## hydroxylated monoclinic HfO$_2$($\bar{1}$11) surface bearing 2.3 terminal OH/nm² and 2.3 bridging OH/nm², after 0.8 OH/nm² were substituted by F, surface unit cell of 1.31 nm²
r2SCAN+rVV10 results
remark: from a provisional projection
initial-state average ICOHP of the back bonds to O left unbroken, for surface Hf that gains 1 added F neighbours: -4.87 eV
ICOHP_avg,after of retained Hf–O back bonds for surface Hf coordinated by 1 added F: -4.05 eV

## initially clean amorphous InGaZnO$_4$ with 7.7 O atoms per nm² each replaced by 2 Cl, surface unit cell of 1.16 nm²
r2SCAN+rVV10 results
remark: a rebuilt layer, which a real surface needn't reach; from a provisional projection; one patch of a glass that a learned potential made
initial-state average ICOHP of the back bonds to O left unbroken, for surface In that gains 1 added Cl neighbours: -4.01 eV
ICOHP_avg,after of retained In–O back bonds for surface In coordinated by 1 added Cl: -3.87 eV